Simulation summary

Crystal & System & Functional & Remark & Energy of the pre-reaction complex relative to the gas-phase molecule and the bare glass [eV] \\
\hline
borophosphosilicate glass with three B and two P to 14 Si (modelled as Si28B6P4O75) & reaction Si-O + CH3OH → Si-OCH3 + H-O of one molecule with one Si-O bond, at one 1.63 Å bond picked for a low transition state, with the attacked Si bonded to 4 O, and the leaving O to 1 P and 1 Si at an angle of 151° to the bond & rev-vdW-DF2 on r2SCAN+rVV10 geometries & not checked against measurements; the glass is a bond-switching model & -0.51 \\
amorphous Ta2O5 & reaction Ta-O + CH3OH → Ta-OCH3 + H-O of one molecule with one Ta-O bond, at one 1.84 Å bond picked as typical, with the attacked Ta bonded to 6 O, and the leaving O to 2 Ta at an angle of 145° to the bond & r2SCAN on r2SCAN+rVV10 geometries & not checked against measurements; a learned potential made the glass; other bonds change too; the search is unsure in glasses with a metal; includes a lasting rearrangement of the glass & 0.98 \\
methylated silica glass (SiCOH) with three Si atoms per methyl group (simulation cell Si$_{30}$C$_{10}$O$_{55}$H$_{30}$) & reaction Si-CH3 + CH3OH → Si-OCH3 + CH4 of one molecule with one Si-CH3 bond, single typical bond, r = 1.83 Å, target Si (O 1.61, O 1.63, O 1.65, C 1.83 Å), departing C (3 H, 1 Si, at 110°, 111°, 112° to the bond) & r2SCAN+rVV10 & not checked against measurements; the glass is a bond-switching model & -0.49 \\
organosilicate glass (SiCOH) with one methyl group to each Si (modelled as Si22C22O33H66) & reaction Si-O + CH3OH → Si-OCH3 + H-O of one molecule with one Si-O bond, at one 1.63 Å bond picked as typical, with the attacked Si bonded to 3 O and 1 C, and the leaving O to 2 Si at an angle of 130° to the bond & PBE0-D3(BJ) on r2SCAN+rVV10 geometries & not checked against measurements; the glass is a bond-switching model & -0.40 \\
amorphous MgSiO3 & reaction Mg-O + H2 → Mg-H + H-O of one molecule with one Mg-O bond, at one 2.01 Å bond picked for a low transition state, with the attacked Mg bonded to 4 O, and the leaving O to 1 Si and 3 Mg at angles of 88°, 91° and 122° to the bond & PBE0-D3(BJ) on r2SCAN+rVV10 geometries & not checked against measurements; a learned potential made the glass; the search is unsure in glasses with a metal; includes a lasting rearrangement of the glass & 0.30 \\
amorphous phase of La$_2$Si$_2$O$_7$ & reaction Si-O + H2 → Si-H + H-O of one molecule with one Si-O bond, attack at Si 4-fold coordinated by O, leaving O linked to 1 Si and 2 La at 96° and 108° to the reacting bond, one 1.64 Å bond chosen for low product energy & rev-vdW-DF2 on r2SCAN+rVV10 geometries & not checked against measurements; a learned potential made the glass; other bonds change too; the search is unsure in glasses with a metal & 0.30 \\
amorphous Si$_{52}$N$_{56}$H$_{16}$ (a model of Si-rich SiN:H at 13 at.% H concentration) & reaction Si-H + NH3 → Si-NH2 + H2 of one molecule with one Si-H bond, at one 1.48 Å bond picked as typical, with the attacked Si bonded to H at 1.48, N at 1.75, N at 1.77 and Si at 2.41 Å, and the leaving H to 1 Si & r2SCAN on r2SCAN+rVV10 geometries & not checked against measurements; the glass is a bond-switching model; other bonds change too & -0.27 \\
amorphous phase of WO$_3$ & reaction W-O + HBr → W-Br + H-O of one molecule with one W-O bond, at a representative 1.69 Å bond between W and O, attacked W bonded to 5 O, the O that leaves bonded to 1 W & rev-vdW-DF2 on r2SCAN+rVV10 geometries & not checked against measurements; a learned potential made the glass; its cells are open ones, with large voids; the search is unsure in glasses with a metal & -0.43 \\